## the aqueous cleavage of the Si-N bond of Si(OH)-NH at a corner of the cage Si4(NH)6, whose other corners bear H (a cluster model of silicon nitride) by HF with H3O⁺, 3 further explicit waters, etchant at 1 mol/L, its parts already together, direct path with no adduct
ωB97M-V/C-PCM//B3LYP-D4 results
remark: this method missed its lab check; the change with temperature is unreliable; ωB97M-V's Si-N barriers are far below those from measured etch rates
log10(k_Eyring/s⁻¹) per bond at 80 °C with 1 mol/L pre-associated etchant: 10.8

## surface reaction ZnI(ads) + H(ads) → Zn(ads) + HI(ads) on Cu(111)
r2SCAN+rVV10//rev-vdW-DF2 results
remark: this method puts whole depositions too far uphill
ΔE_rxn (species adsorbed separately): 1.71 eV

## aqueous cleavage of the Si-O bond of SiF2-O in the ring SiF2O(SiH2O)4 (a cluster model of SiO2) by HF with H3O⁺, with 3 extra water molecules treated explicitly, 1 mol L⁻¹ preassembled etchant, via an associative pathway
ωB97M-V/C-PCM//B3LYP-D4 results
remark: this method missed its lab check; the change with temperature is unreliable
log10(k_Eyring/s⁻¹) per bond at 80 °C with 1 mol/L pre-associated etchant: 1.3

## ZnCl2(a) → ZnCl(a) + Cl(a) on the Ni(111) facet
RPBE//rev-vdW-DF2 results
remark: this method puts whole depositions too far uphill
ΔE_rxn (species adsorbed separately): -0.67 eV

## the gas-phase reaction Cr(iPr-fmd)3 → Cr(iPr-fmd)2 + iPr-fmd, iPr-fmd: N,N'-diisopropylformamidinato
PBE0-D3(BJ) results
r_min(Cr–N), leaving ligand, reactant: 2.052 angstrom
largest Cr-N separation between the centre and the leaving ligand in the reactant: 2.062 angstrom
total bond order to the leaving ligand (Wiberg-Mayer analysis): 0.82
net Bader charge on the leaving group in the reactant: -0.60 e
electronic dissociation energy to frozen fragments: 412 kJ/mol

## H loss from cyclo[CH2CH2CH2CH2CH2CH2CHCH]* to the surface, giving cyclo[CH2CH2CH2CHCH2CH2CHCH]* + H*, on Ir(211)
rev-vdW-DF2 results
C-H bond length in the transition state (breaking bond): 1.49 angstrom
imaginary frequency of the transition state (magnitude, rigid slab): 558 1/cm
total net Bader charge of the adsorbed species in the TS geometry: -0.02 e
change in forward activation energy on including zero-point energy: -0.18 eV

## TiN(111), with a full layer of O in the places of the next N, and H on one O in three, butylphosphonic acid adsorbed, 0.93 nm² cell
r2SCAN+rVV10 results
Δμz of the cell on adsorption, with z along the outward normal and positive meaning positive end outward: -0.06 e Å
work function change upon adsorption: 0.12 eV
zero-point vibrational energy correction to E_ads: 0.01 eV
ΔS_ads (harmonic, 250 °C, 1 bar): -224 J/(mol K)

## 4H-SiC (P63mc), Cu on Si's site, in its lowest form at each charge
r²SCAN results
remark: not checked against measurements
lowest eigenvalue of the elastic dipole tensor in charge state -1, with the Fermi level at the VBM (positive for lattice expansion): 0.9 eV
intermediate principal value of the elastic dipole tensor (positive = expansive) for charge state -1, Fermi level at the VBM: 0.9 eV
most positive principal value of the elastic dipole tensor for charge state -1, Fermi level pinned at the VBM (positive for an expansive defect): 13.3 eV

## O_i in a-In-Ga-Zn-O (In:Ga:Zn = 5:1:6), at a site where it rests at charge 0 as a peroxide ion, with O bonded to Zn at 2.05 Å, Zn at 2.16 Å, In at 2.22 Å, and O bonded to Zn at 1.94 Å, Zn at 2.24 Å, In at 2.32 Å, Zn at 2.46 Å
HISS results
remark: a learned potential made the glass; not checked against measurements, and a related check on crystals missed; a single hole may be bound too weakly; one site in one model
effective U parameter (correlation energy): -1.05 eV

## α-Al2O3 (R-3c), interstitial W, charge +1, spin 1/2, about Ci symmetry, nucleus: Al with 6 O at 1.79 to 2.22 Å and 1 W at 2.28 Å, 2.28 Å from the atom with the most spin, mean of 2 alike
DD-PBE0 on HSE06 geometries results
²⁷Al CQ: -12.1 MHz
Voronoi spin population of the atom: 0.006 electrons

## AlCl3 on the fully Ge–H terminated Ge(111) surface, coverage 0.80 × 10¹⁴ cm⁻², molecular state
ωB97M-V//r2SCAN+rVV10 results
remark: not checked against measurements; counts from the monomer, though the vapour can be largely dimers
E_ads (negative for stable adsorption): -0.71 eV

## gas-phase dissociative electron attachment e⁻ + AlMe3(NCMe) → AlMe3⁻ + MeCN, NCMe: acetonitrile
PBE0-D3(BJ)//ωB97X-D3(BJ) results
remark: not checked against measurements
thermodynamic energy threshold E_thr at 0 K: 0.74 eV

## clean Si(001)-(2×1) surface, band of the bend of GeH bonded to three Si (2 modes per cell) at the reacting site after the step GeH4(g) → GeH3* + H* (at neighbouring atoms of two dimers in one row (bare Ge and bare Ge)), A_cell = 2.4 nm²
GGA-PBEsol results
remark: not checked against measurements; the product may have lower forms; rough, from few k-points
in-plane infrared intensity Ix + Iy per cell: 410 km/mol

## a-InGaZnO (In:Ga:Zn = 10:1:1), In atom (bonded to 6 O at 2.11 to 2.23 Å), defect-free, melt-quenched sample 3
LAK on r2SCAN geometries results
remark: such values missed their lab check, which had only other elements; a learned potential made the glass
¹¹⁵In quadrupolar coupling constant C_Q: 146 MHz

## β-Si3N4 (P63/m), P on Si's site next to interstitial H, charge 0
r²SCAN results
remark: such values missed their lab check
initial-state Si 2p core-level binding energy shift relative to the pristine crystal for an atom 3.2 Å from the defect center: -0.29 eV
initial-state Si 2p core-level binding energy shift relative to the pristine crystal for an atom 3.3 Å from the defect center: -0.30 eV
initial-state N 1s core-level binding-energy shift relative to the perfect crystal (single atom 3.3 Å from the defect center, lower value of the 2 inequivalent sites at that distance): -0.02 eV
initial-state N 1s core-level binding energy shift relative to the pristine crystal for an atom 3.3 Å from the defect center (higher value of 2 inequivalent site types at that distance): 0.09 eV

## the gas-phase dissociation AlFBr2 → AlFBr + Br
r2SCAN-D4//ωB97X-D3(BJ) results
remark: not checked against measurements
BDE(0 K): 4.18 eV

## hydrogen adatom on fluorine-precovered molybdenum (110) (7.1 × 10¹⁴ F atoms/cm²), lateral cell area: 1.12 nm²
RPBE//rev-vdW-DF2 results
remark: the same calculation in rev-vdW-DF2 missed its lab check on clean surfaces
formation energy w.r.t. H2 gas: -0.29 eV
change in adsorbate binding energy from the clean surface (positive = weakened, negative = strengthened): 0.29 eV

## a-InGaZnO (In:Ga:Zn = 1:3:2), O atom (bonded to 1 In, 1 Ga and 2 Zn at 1.89 to 2.33 Å), defect-free, melt-quenched sample 2
HSE06 on r2SCAN geometries results
remark: such values missed their lab check; a learned potential made the glass; the sign means little, as η is near 1
¹⁷O quadrupole coupling C_Q (eQV_zz/h): -3.84 MHz

## the gas-phase dissociative ionization e⁻ + SiH3(CH2SiMe3) → SiH3 + CH2SiMe3⁺ (rearranged) + 2 e⁻
CCSD(T)//ωB97X-D3(BJ) results
remark: not checked against measurements
thermodynamic energy threshold E_thr at 0 K: 10.27 eV

## RhF4* → RhF3* + F* on Al/Rh-terminated RhAl(110)
harmonic transition-state theory on RPBE//rev-vdW-DF2 results
remark: further bonds break past the saddle
log10 k_fwd (s⁻¹) at 200 °C: 11.9
log10 k_fwd (s⁻¹) at 300 °C: 12.3
log10 k_fwd (s⁻¹) at 400 °C: 12.6
log10 of the site-normalized backward rate constant in s⁻¹ at unit coverages, 300 °C: 13.0

## GaN(0001) surface with 3/4 ML NH2 and 1/4 ML NH3 atop Ga, after substitution of F for 1.0 NH2 per nm², A = 1.05 nm² per surface cell
HSE06//r2SCAN+rVV10 results
remark: the polar slab has an unscreened field
vacuum level shift relative to the unmodified surface, referenced to the electrostatic potential deep in the slab: 0.21 eV

## dissociative splitting of N2(ads) to 2 N(ads) over Al-terminated Al3Ta (110)
r2SCAN+rVV10//rev-vdW-DF2 results
remark: the same calculation in rev-vdW-DF2 missed its lab check
transition-state energy relative to the adsorbed reactant: 0.19 eV
transition-state energy relative to the gas-phase reactant: 0.17 eV

## W(110) with its terrace covered by 0.9 Br per nm², etch step *WBr2 + *Br → WBr3(g) (the W is an adatom, and takes Br from the terrace), A = 1.13 nm² per surface cell
rev-vdW-DF2//r2SCAN+rVV10 results
remark: not checked against measurements; the open-shell product is less sure
E_rxn to the isolated products: 6.98 eV
energy change on desorption of the gaseous product: 5.92 eV

## Ru2Si (Pnma), free-standing 0.45 nm diameter [010] nanowire, 5 atoms per repeat, as Ru3Si2, 300 K, current along the wire
PBEsol on rescaled r2SCAN geometries results
remark: not checked against measurements
ballistic conductance Gb: 2.04 G₀
area-normalized ballistic conductance: 0.984 ×10¹⁵ S/m²
ballistic conductance per area normalized to the bulk value: 1.31
σ/σ_bulk (same constant τ): 1.96
majority-spin ballistic conductance fraction G_maj/(G_maj + G_min): 43 %

## perovskite SrTiO3 with 1 Hf for Ti in 4 formula units, (001) film at -3% biaxial strain, space group P4, pseudocubic axes a ≤ b
DFT-LDA results
remark: not checked against measurements; for one orientation of the dopants
cell length a: 3.786 angstrom
b: 3.786 angstrom
c lattice parameter: 4.030 angstrom
volume per formula unit: 57.76 Å3
average bond angle at anions shared by neighboring octahedra: 165.3 °

## NH3 adsorbed on bare WC(0001), ending in W, coverage 1.14 per nm², intact
vdW-DF2 results
shortest N(adsorbate)-W(surface) bond length: 2.37 angstrom

## elementary step Al(iPr-MeAMD)(C2H5)2* → Al(C2H5)2* + iPr-MeAMD* over CoAl(110) with mixed Al/Co termination, iPr-amd: N,N'-diisopropylacetamidinate
harmonic transition-state theory on RPBE//rev-vdW-DF2 results
log10 of the site-normalized backward rate constant in s⁻¹ at unit coverages, 300 °C: 9.6
log10 of the reactive sticking probability at 300 °C: -20.2

## gas-phase reaction LaBr2 → LaBr + Br
ωB97M-V//PBE0-D3(BJ) results
remark: not checked against measurements; spin-contaminated; a ground state's spin is unsure
BDE_298: 435.0 kJ/mol
reaction free energy at 298 K and 1 bar: 404 kJ/mol
reaction free energy at 500 K and 1 bar: 381 kJ/mol
reaction free energy at 700 K and 1 bar: 359 kJ/mol

## clean (110) surface of GaAs following HF adsorption to a coverage of 2.2 molecules/nm², removal of one surface atom as GaF3(g), A = 1.35 nm² per surface cell
HSE06//r2SCAN+rVV10 results
remark: not checked against measurements; an upper bound
removal energy at the easiest site found, with any ligands taken from the surface: 2.91 eV

## Si-doped monoclinic ZrO2 (P21/c) with 6.25% of cation sites substituted, in-plane lattice fixed to the polar phase's (111) plane at +1% biaxial strain, most stable orientation of this phase, one Zr30Si2O64 special quasirandom structure
GGA-PBEsol results
remark: not checked against measurements; the monoclinic phase is strongly distorted
mean static relative permittivity at constant strain: 30.4
clamped out-of-plane static permittivity, long axis ≈55° and twofold axis ≈55° from the film normal, normal within its acute angle: 23.8
average ion-clamped dielectric constant ε∞: 5.18
lowest eigenvalue of the clamped static dielectric tensor: 19.4
intermediate principal clamped static permittivity ε^S: 26.9
largest eigenvalue of the static dielectric tensor at fixed strain: 44.9

## CaCu4In (#216), at the r2SCAN equilibrium geometry
LAK + Boltzmann transport with a constant mean free path results
remark: not checked against measurements
transverse orbital magnetoresistance Δρ/ρ at Bλ = 100 T nm (averaged over three axes): 1.0 %
transverse orbital magnetoresistance Δρ/ρ at Bλ = 1000 T nm (averaged over three axes): 29 %
longitudinal orbital magnetoresistance Δρ/ρ at Bℓ = 100 T nm, averaged over three axes: 0.51 %
longitudinal orbital magnetoresistance Δρ/ρ at Bℓ = 1000 T nm, averaged over three axes: 11 %

## gas-phase ligand-exchange reaction Rh(CH2CHCH2)3 + BCl3 → Rh(CH2CHCH2)2Cl + BCl2CH2CHCH2
ωB97X-D3(BJ) results
entropy of reaction at 298 K and 1 bar: 53.6 J/(mol K)
zero-point energy correction to the reaction enthalpy: -2.7 kJ/mol